DFT results

Crystal & System & Method & Remark & Result \\
\hline
aminated monoclinic HfO2(001), with 3.8 bridging NH2 and 3.8 bridging OH per nm² & HfCl4 adsorbed on a full inhibitor layer of butanethiol (bound by BuSH + NH2* → C4H9S* + NH3; 3.8 per nm²), 1.06 nm² cell, gas at 10 Pa & transition-state theory on ωB97M-V//r2SCAN+rVV10 & not checked against measurements; the slab has a lower form; with estimated vibrations & log10 of the equilibrium fractional coverage by the intact molecule, ignoring reactions (250 °C) -9.6 \\
methylated amorphous SiO2 (a model of SiOCH), with 2.8 Si-CH3 and 1.4 OH per nm², carrying the product of O-H* + Mo(cht)(CO)3 → O-Mo(CO)3(cht·H)* & H2 adsorbed, 1.45 nm² cell, gas at 10 Pa & transition-state theory on r2SCAN+rVV10 & not checked against measurements; one patch of a glass that a learned potential made; the precursor's own reaction is doubtful; the slab may have a lower form & log10 of the equilibrium fractional coverage by the intact molecule, ignoring reactions (250 °C) -7.9 \\
Ru(0001), with a full layer of H in fcc hollows & tricarbonyl(2,3-dimethylbutadiene)ruthenium adsorbed, 1.01 nm² cell, gas at 10 Pa & transition-state theory on r2SCAN+rVV10 & not checked against measurements; another reaction may be faster & log10 of the equilibrium fractional coverage by the intact molecule, ignoring reactions (250 °C) -7.6 \\
bare TiN(100) & WOCl4 adsorbed on a full inhibitor layer of butanethiol (bound by BuSH → C4H9S* + ½ H2; 5.6 per nm²), 1.78 nm² cell, gas at 10 Pa & transition-state theory on optB88-vdW//r2SCAN+rVV10 & not checked against measurements; the adsorbed precursor is ionized, so this holds only at about one per cell; the reference layer relaxed to a lower form; with estimated vibrations & log10 of the equilibrium fractional coverage by the intact molecule, ignoring reactions (400 °C) -7.4 \\